{"compound": "Y2GeSiO7", "space_group": "Cm", "method": "PBEsol", "conduction-band effective mass [mₑ]": 0.47}